Calculated properties

DFT (r2SCAN) predicts that a Ga atom (neighbours O at 1.78, 1.86 and 1.90 Å; H at 1.60 Å; nearest metal Zn at 3.02 Å; 1.6 Å from the defect) at an O vacancy holding one H (charge +1; as H on metal; the missing O was bonded to 2 In and 2 Ga; nearest metals Ga at 1.9 Å, In at 2.2 Å, Ga at 2.6 Å, In at 2.8 Å and In at 3.5 Å) in a-InGaZnO4 (cooling rate 270 K/ps) (remark: such values missed their lab check; a learned potential made the glass) has a nuclear quadrupole coupling constant C_Q of ⁷¹Ga of -25.2 MHz and an asymmetry parameter of the nuclear quadrupole interaction of 0.53.